Q: What does r2SCAN ΔSCF give for a Zn atom (with a share of the trapped electrons; neighbours O at 1.93, 2.03 and 2.35 Å; nearest metal Zn at 2.45 Å; 1.66 Å from the defect) at an O vacancy holding one H (charge -1; as H on metal; the missing O was bonded to 1 Ga and 3 Zn; nearest metals Zn at 1.7 Å, Ga at 1.9 Å, Zn at 1.9 Å, Zn at 2.0 Å and Zn at 3.5 Å) in amorphous oxide of Ga and Zn in the atomic ratio 1:2 (remark: not checked against measurements; a learned potential made the glass; it may ionize in a larger cell; metals trap two of the electrons, and in HSE06 such forms are almost never as stable as charge +1; without the cell's charged background, about 0.2 eV higher per unit of positive charge)?
A: The Zn 2p XPS binding energy shift vs. the mean over Zn atoms in the defect-free film is -0.45 eV.

Q: What does LAK ΔSCF on r2SCAN geometries give for a Zn atom (neighbours O at 1.97, 2.00 and 2.03 Å; H at 1.62 Å; nearest metal Zn at 2.70 Å; 1.62 Å from the defect) at an O vacancy holding one H (charge -1; as H on metal; the missing O was bonded to 2 In and 2 Zn; nearest metals Zn at 2.1 Å, Zn at 2.2 Å, In at 2.5 Å, In at 2.5 Å and In at 3.2 Å) in amorphous oxide of In and Zn in the atomic ratio 2:1 (remark: not checked against measurements; a learned potential made the glass; the structure isn't a minimum in HSE06; it may ionize in a larger cell; metals trap two of the electrons, and in HSE06 such forms are almost never as stable as charge +1; includes a lasting rearrangement of the glass; without the cell's charged background, about 0.2 eV higher per unit of positive charge)?
A: The Zn 2p XPS binding energy shift vs. the mean over Zn atoms in the defect-free film is 0.36 eV.